Simulation summary

gas-phase reaction CH3F → CH3 + F by a collision-limit estimate on ωB97M-V//PBE0-D3(BJ) (remark: not checked against measurements) => common logarithm of an upper bound on the high-pressure-limit rate constant in s⁻¹ at 200 °C -33.9, common logarithm of an upper bound on the high-pressure-limit rate constant in s⁻¹ at 300 °C -24.9, common logarithm of an upper bound on the high-pressure-limit rate constant in s⁻¹ at 400 °C -18.7
gas-phase reaction AlEt3 → AlEt2 + Et by a collision-limit estimate on r2SCAN-D4//PBE0-D3(BJ) (remark: not checked against measurements) => common logarithm of an upper bound on the high-pressure-limit rate constant in s⁻¹ at 200 °C -12.2, common logarithm of an upper bound on the high-pressure-limit rate constant in s⁻¹ at 300 °C -6.6, common logarithm of an upper bound on the high-pressure-limit rate constant in s⁻¹ at 400 °C -2.6
gas-phase reaction [Ga(NEtMe)3]2 → 2 Ga(NEtMe)3 by a collision-limit estimate on r2SCAN-D4//PBE0-D3(BJ) (remark: not checked against measurements) => common logarithm of an upper bound on the high-pressure-limit rate constant in s⁻¹ at 200 °C 4.4, common logarithm of an upper bound on the high-pressure-limit rate constant in s⁻¹ at 300 °C 7.4, common logarithm of an upper bound on the high-pressure-limit rate constant in s⁻¹ at 400 °C 9.5
gas-phase reaction Se(NH2)2 → Se(NH2) + NH2 by a collision-limit estimate on CCSD(T)//PBE0-D3(BJ) (remark: not checked against measurements) => common logarithm of an upper bound on the high-pressure-limit rate constant in s⁻¹ at 200 °C -6.6, common logarithm of an upper bound on the high-pressure-limit rate constant in s⁻¹ at 300 °C -2.2, common logarithm of an upper bound on the high-pressure-limit rate constant in s⁻¹ at 400 °C 0.9
gas-phase reaction [SnF4]2 → 2 SnF4 by a collision-limit estimate on ωB97M(2)//PBE0-D3(BJ) (remark: not checked against measurements) => common logarithm of an upper bound on the high-pressure-limit rate constant in s⁻¹ at 200 °C 9.7, common logarithm of an upper bound on the high-pressure-limit rate constant in s⁻¹ at 300 °C 11.1, common logarithm of an upper bound on the high-pressure-limit rate constant in s⁻¹ at 400 °C 12.1
gas-phase reaction La(iPr-fmd)3 → La(iPr-fmd)2 + iPr-fmd, iPr-fmd: N,N'-diisopropylformamidinato by a collision-limit estimate on ωB97M(2)//PBE0-D3(BJ) (remark: not checked against measurements) => common logarithm of an upper bound on the high-pressure-limit rate constant in s⁻¹ at 200 °C -31.5, common logarithm of an upper bound on the high-pressure-limit rate constant in s⁻¹ at 300 °C -22.1, common logarithm of an upper bound on the high-pressure-limit rate constant in s⁻¹ at 400 °C -15.5
gas-phase reaction MoF2Cl3 → MoFCl3 + F by a collision-limit estimate on PBE0-D3(BJ) (remark: not checked against measurements) => common logarithm of an upper bound on the high-pressure-limit rate constant in s⁻¹ at 200 °C -19.3, common logarithm of an upper bound on the high-pressure-limit rate constant in s⁻¹ at 300 °C -12.9, common logarithm of an upper bound on the high-pressure-limit rate constant in s⁻¹ at 400 °C -8.5
gas-phase reaction [PbMe2]2 → 2 PbMe2 by a collision-limit estimate on CCSD(T)//PBE0-D3(BJ) (remark: not checked against measurements) => common logarithm of an upper bound on the high-pressure-limit rate constant in s⁻¹ at 200 °C 11.9, common logarithm of an upper bound on the high-pressure-limit rate constant in s⁻¹ at 300 °C 12.9
the gas-phase reaction SiMe(NMe2)3 → Si(NMe2)3 + Me by a collision-limit estimate on CCSD(T)//PBE0-D3(BJ) (remark: not checked against measurements) => common logarithm of an upper bound on the high-pressure-limit rate constant in s⁻¹ at 200 °C -23.2, common logarithm of an upper bound on the high-pressure-limit rate constant in s⁻¹ at 300 °C -15.8, common logarithm of an upper bound on the high-pressure-limit rate constant in s⁻¹ at 400 °C -10.6
gas-phase reaction PCl2(OH) → PCl2 + OH by a collision-limit estimate on r2SCAN-D4//PBE0-D3(BJ) (remark: not checked against measurements) => common logarithm of an upper bound on the high-pressure-limit rate constant in s⁻¹ at 200 °C -24.8, common logarithm of an upper bound on the high-pressure-limit rate constant in s⁻¹ at 300 °C -17.3, common logarithm of an upper bound on the high-pressure-limit rate constant in s⁻¹ at 400 °C -12.1
gas-phase reaction AlBr3(NHMe2) → AlBr3 + HNMe2 by a collision-limit estimate on r2SCAN-D4//PBE0-D3(BJ) (remark: not checked against measurements) => common logarithm of an upper bound on the high-pressure-limit rate constant in s⁻¹ at 200 °C -0.4, common logarithm of an upper bound on the high-pressure-limit rate constant in s⁻¹ at 300 °C 2.9, common logarithm of an upper bound on the high-pressure-limit rate constant in s⁻¹ at 400 °C 5.3
gas-phase reaction BF2Cl → BF2 + Cl by a collision-limit estimate on ωB97M-V//PBE0-D3(BJ) (remark: not checked against measurements) => common logarithm of an upper bound on the high-pressure-limit rate constant in s⁻¹ at 200 °C -40.1, common logarithm of an upper bound on the high-pressure-limit rate constant in s⁻¹ at 300 °C -30.2, common logarithm of an upper bound on the high-pressure-limit rate constant in s⁻¹ at 400 °C -23.2
gas-phase reaction GeH3(OMe) → GeH3 + OMe by a collision-limit estimate on r2SCAN-D4//PBE0-D3(BJ) (remark: not checked against measurements) => common logarithm of an upper bound on the high-pressure-limit rate constant in s⁻¹ at 200 °C -18.8, common logarithm of an upper bound on the high-pressure-limit rate constant in s⁻¹ at 300 °C -12.4, common logarithm of an upper bound on the high-pressure-limit rate constant in s⁻¹ at 400 °C -7.9
gas-phase reaction BeCl2 → BeCl + Cl by a collision-limit estimate on CCSD(T)//PBE0-D3(BJ) (remark: not checked against measurements) => common logarithm of an upper bound on the high-pressure-limit rate constant in s⁻¹ at 200 °C -42.4, common logarithm of an upper bound on the high-pressure-limit rate constant in s⁻¹ at 300 °C -32.1, common logarithm of an upper bound on the high-pressure-limit rate constant in s⁻¹ at 400 °C -24.9
gas-phase reaction SeMeCl → SeCl + Me by a collision-limit estimate on ωB97M-V//PBE0-D3(BJ) (remark: not checked against measurements) => common logarithm of an upper bound on the high-pressure-limit rate constant in s⁻¹ at 200 °C -11.1, common logarithm of an upper bound on the high-pressure-limit rate constant in s⁻¹ at 300 °C -6.1, common logarithm of an upper bound on the high-pressure-limit rate constant in s⁻¹ at 400 °C -2.7
gas-phase reaction Zn(NMe2)(OH) → Zn(NMe2) + OH by a collision-limit estimate on ωB97M(2)//PBE0-D3(BJ) (remark: not checked against measurements) => common logarithm of an upper bound on the high-pressure-limit rate constant in s⁻¹ at 200 °C -29.1, common logarithm of an upper bound on the high-pressure-limit rate constant in s⁻¹ at 300 °C -20.9, common logarithm of an upper bound on the high-pressure-limit rate constant in s⁻¹ at 400 °C -15.2
the gas-phase reaction Ru(CO)4(NMe3) → Ru(CO)4 + NMe3 by a collision-limit estimate on ωB97M-V//PBE0-D3(BJ) (remark: not checked against measurements) => common logarithm of an upper bound on the high-pressure-limit rate constant in s⁻¹ at 200 °C 8.3, common logarithm of an upper bound on the high-pressure-limit rate constant in s⁻¹ at 300 °C 10.3, common logarithm of an upper bound on the high-pressure-limit rate constant in s⁻¹ at 400 °C 11.7
the gas-phase reaction AsH2(tBu) → AsH(tBu) + H by a collision-limit estimate on ωB97M-V//PBE0-D3(BJ) (remark: not checked against measurements) => common logarithm of an upper bound on the high-pressure-limit rate constant in s⁻¹ at 200 °C -16.9, common logarithm of an upper bound on the high-pressure-limit rate constant in s⁻¹ at 300 °C -11.0, common logarithm of an upper bound on the high-pressure-limit rate constant in s⁻¹ at 400 °C -6.9
gas-phase reaction SbMe2Ph → SbMe2 + Ph by a collision-limit estimate on r2SCAN-D4//PBE0-D3(BJ) (remark: not checked against measurements) => common logarithm of an upper bound on the high-pressure-limit rate constant in s⁻¹ at 200 °C -10.0, common logarithm of an upper bound on the high-pressure-limit rate constant in s⁻¹ at 300 °C -4.9, common logarithm of an upper bound on the high-pressure-limit rate constant in s⁻¹ at 400 °C -1.4
gas-phase reaction LaCp3(NH2Me) → LaCp3 + MeNH2 by a collision-limit estimate on CCSD(T)//PBE0-D3(BJ) (remark: not checked against measurements) => common logarithm of an upper bound on the high-pressure-limit rate constant in s⁻¹ at 200 °C 8.2, common logarithm of an upper bound on the high-pressure-limit rate constant in s⁻¹ at 300 °C 9.8, common logarithm of an upper bound on the high-pressure-limit rate constant in s⁻¹ at 400 °C 11.0
gas-phase reaction Ti(vinyl)4 → Ti(vinyl)3 + vinyl by a collision-limit estimate on CCSD(T)//PBE0-D3(BJ) (remark: not checked against measurements) => common logarithm of an upper bound on the high-pressure-limit rate constant in s⁻¹ at 200 °C -10.4, common logarithm of an upper bound on the high-pressure-limit rate constant in s⁻¹ at 300 °C -5.4, common logarithm of an upper bound on the high-pressure-limit rate constant in s⁻¹ at 400 °C -1.8
gas-phase reaction TaF5(thf) → TaF5 + THF, thf: tetrahydrofuran by a collision-limit estimate on CCSD(T)//PBE0-D3(BJ) (remark: not checked against measurements) => common logarithm of an upper bound on the high-pressure-limit rate constant in s⁻¹ at 200 °C 4.1, common logarithm of an upper bound on the high-pressure-limit rate constant in s⁻¹ at 300 °C 6.6, common logarithm of an upper bound on the high-pressure-limit rate constant in s⁻¹ at 400 °C 8.3
gas-phase reaction IrCp(CO)(PF3) → IrCp(PF3) + CO by a collision-limit estimate on PBE0-D3(BJ) (remark: not checked against measurements) => common logarithm of an upper bound on the high-pressure-limit rate constant in s⁻¹ at 200 °C -15.3, common logarithm of an upper bound on the high-pressure-limit rate constant in s⁻¹ at 300 °C -9.4, common logarithm of an upper bound on the high-pressure-limit rate constant in s⁻¹ at 400 °C -5.2
gas-phase reaction TaCl(OH)4 → TaCl(OH)3 + OH by a collision-limit estimate on ωB97M-V//PBE0-D3(BJ) (remark: not checked against measurements) => common logarithm of an upper bound on the high-pressure-limit rate constant in s⁻¹ at 200 °C -31.3, common logarithm of an upper bound on the high-pressure-limit rate constant in s⁻¹ at 300 °C -22.4, common logarithm of an upper bound on the high-pressure-limit rate constant in s⁻¹ at 400 °C -16.2